Calculated properties

* Mg$_2$GaNbO$_6$ in R3, no. 146, temperature: 300, mass of: Ga, mass: 27.0: Boltzmann equation in r²SCAN, with Ga's mass set to 27 r2SCAN Boltzmann-transport lattice thermal conductivity κ$_{lat}$ at room temperature, averaged over x, y and z, with the mass of one element artificially changed 5.19 W/(m·K), phonon thermal conductivity κ$_{ph}$ in the highest-κ direction at room temperature, from the Boltzmann equation with r2SCAN and a modified mass for one element 5.31 W/(m·K), lowest directional κ$_L$ at room temperature (r2SCAN, phonon BTE, mass of one element altered) 4.94 W/(m·K), lattice thermal conductivity anisotropy κ$_{max}$/κ$_{min}$ at room temperature with one element's mass changed (BTE, r2SCAN) 1.08, orientationally averaged lattice thermal conductivity κ$_l$ at room temperature with monoisotopic elements and mass substitution on one species (Peierls–Boltzmann equation, r2SCAN) 5.20 W/(m·K), mean relative phonon linewidth at room temperature (BTE, r2SCAN, one element's mass changed) 2.90 %
* zinc-blende MgSe, temperature: 300, grain: 20, mass of: Se, mass: 32.1: Boltzmann equation in r²SCAN, with Se's mass set to 32.1 r2SCAN Boltzmann-transport lattice thermal conductivity κ$_{lat}$ at room temperature, averaged over x, y and z, with the mass of one element artificially changed 30.88 W/(m·K), phonon thermal conductivity κ$_{ph}$ in the highest-κ direction at room temperature, from the Boltzmann equation with r2SCAN and a modified mass for one element 30.88 W/(m·K), lowest directional κ$_L$ at room temperature (r2SCAN, phonon BTE, mass of one element altered) 30.88 W/(m·K), lattice thermal conductivity anisotropy κ$_{max}$/κ$_{min}$ at room temperature with one element's mass changed (BTE, r2SCAN) 1.00, orientationally averaged lattice thermal conductivity κ$_l$ at room temperature with monoisotopic elements and mass substitution on one species (Peierls–Boltzmann equation, r2SCAN) 32.89 W/(m·K), mean relative phonon linewidth at room temperature (BTE, r2SCAN, one element's mass changed) 0.78 %